{"compound": "Sb4AsTe7", "space_group": "P-3m1", "method": "r2SCAN+rVV10", "N_5s(E_F) of Sb in states/(eV·Sb atom)": 0.029, "N_5p(E_F) of Sb in states/(eV·Sb atom)": 0.39, "N_4s(E_F) of As in states/(eV·As atom)": 0.002, "N_4p(E_F) of As in states/(eV·As atom)": 1.11, "N_5s(E_F) of Te in states/(eV·Te atom)": 0.034, "N_5p(E_F) of Te in states/(eV·Te atom)": 0.24}
{"compound": "V6FeIr", "space_group": "Pm-3", "method": "r2SCAN", "remark": "metallic, and in good metals electrons carry most of the heat", "Pugh's ratio B/G": 1.93, "v_l [km/s]": 6.49, "transverse speed of sound [km/s]": 3.59, "mean sound speed [km/s]": 4.00, "Debye characteristic temperature [K]": 506, "κ_L,min [W/mK]": 1.4}
{"compound": "Ba2Zn2Al", "space_group": "C2/m", "method": "r2SCAN", "DOS at E_F [per eV per atom]": 0.82}
{"compound": "WFeP2", "space_group": "P63/mmc", "method": "r2SCAN", "computed energy gap including spin-orbit interaction [eV]": 0.00}
{"compound": "NaCoSeS", "space_group": "No. 160", "method": "r2SCAN", "m_e* in the ab plane [m_0]": 0.44, "m_e* along c [m_0]": 0.73}
{"compound": "BaNb2N4", "space_group": "No. 9", "method": "r2SCAN shifted to the HSE06 gap", "n(589 nm) at 21° from the a axis": 2.47, "refractive index for 589 nm light polarised parallel to the b-axis": 2.60, "refractive index (589 nm, 63° from c)": 2.62}
{"compound": "TaW2", "space_group": "No. 63", "method": "r2SCAN", "DOS at E_F [per eV per atom]": 0.39}
{"compound": "Sc4GePSe2", "space_group": "No. 10", "method": "r2SCAN", "occupation n_3p per P atom": 4.1, "DOS-weighted average of E − E_F over occupied P 3p states [eV]": -3.42, "occupation n_4p per Se atom": 4.8, "DOS-weighted average of E − E_F over occupied Se 4p states [eV]": -4.61}
{"compound": "Tl2CeOs3O12", "space_group": "R-3m", "method": "HSE06", "computed band gap [eV]": 0.00}
{"compound": "La2CuPtO6", "space_group": "No. 12", "method": "r2SCAN", "bulk elastic modulus [GPa]": 152}
{"compound": "Mg3Pd12Sn", "space_group": "No. 123", "method": "r2SCAN", "N_4d(E_F) of Pd in states/(eV·Pd atom)": 0.85, "N_5s(E_F) of Sn in states/(eV·Sn atom)": 0.12, "N_5p(E_F) of Sn in states/(eV·Sn atom)": 0.21}
{"compound": "Cs3Ca2H7", "space_group": "No. 139", "method": "r2SCAN shifted to the HSE06 gap", "energy at which direct absorption first reaches 1 per micrometre [eV]": 4.10, "computed onset–gap separation (E_onset − E_gap) [eV]": 0.00, "energy at which direct absorption first reaches 10 per micrometre [eV]": 4.75, "direct absorption coefficient at 589 nm [per μm]": 0.00, "maximum theoretical PV efficiency for a 0.5-micrometer-thick absorber (direct absorption only) [%]": 0.0}
{"compound": "Ag2Au4In", "space_group": "No. 139", "method": "r2SCAN", "occupation n_5p per In atom": 2.1, "DOS-weighted average of E − E_F over occupied In 5p states [eV]": -3.74}
{"compound": "Sc2TiCu", "space_group": "No. 123", "method": "r2SCAN", "E_form [eV per atom]": -0.06}
{"compound": "Sc4GeSbSe2", "space_group": "No. 10", "method": "r2SCAN", "elastic constant C44 [GPa]": 63.2, "elastic constant C55 [GPa]": 61.0, "elastic constant C66 [GPa]": 48.5, "elastic constant C15 [GPa]": -11.5, "elastic constant C25 [GPa]": 13.6, "elastic constant C35 [GPa]": 0.4}
{"compound": "Mg3Pd2Zn2Ga4", "space_group": "No. 164", "method": "r2SCAN", "reflectivity at 450 nm [%]": 68, "reflectivity at 550 nm [%]": 61, "reflectivity at 633 nm [%]": 63, "reflectivity at 650 nm [%]": 67}
{"compound": "CaPd7Sb2", "space_group": "No. 139", "method": "r2SCAN", "bulk elastic modulus [GPa]": 121}
{"compound": "Ti5Ga2Sb", "space_group": "I4/mcm", "method": "r2SCAN", "ρλ figure of merit along the worst transport axis [×10⁻¹⁶ Ω m²]": 24.4, "spin polarization of the current [%]": 11}
{"compound": "Sc3PtIn3Sn2", "space_group": "No. 189", "method": "r2SCAN", "⟨V_Bader⟩(Sc) [Å^3]": 13.3, "⟨V_Bader⟩(Pt) [Å^3]": 26.1, "⟨V_Bader⟩(In) [Å^3]": 22.3, "⟨V_Bader⟩(Sn) [Å^3]": 33.4}
{"compound": "K2AgPbF6", "space_group": "No. 14", "method": "r2SCAN", "E_form [eV per atom]": -2.36}
{"compound": "Ba2BeN2", "space_group": "No. 139", "method": "r2SCAN", "computed band gap [eV]": 1.13}
{"compound": "ZnGa2Al", "space_group": "No. 123", "method": "r2SCAN", "N_3d(E_F) of Zn in states/(eV·Zn atom)": 0.013, "N_4s(E_F) of Ga in states/(eV·Ga atom)": 0.12, "N_4p(E_F) of Ga in states/(eV·Ga atom)": 0.24, "N_3p(E_F) of Al in states/(eV·Al atom)": 0.21}
{"compound": "CoSbAsO6", "space_group": "No. 163", "method": "r2SCAN+U shifted to the HSE06 gap", "n_o(589 nm)": 2.03, "real part of the refractive index for E ∥ c at 589 nm": 1.95}
{"compound": "C10H15ClN4O2S", "space_group": "No. 2", "method": "r2SCAN+rVV10", "absolute value of eQV_zz/h at the chlorine nucleus [MHz]": 7.97, "Cl NQR frequency ν_NQR (highest line) [MHz]": 4.36}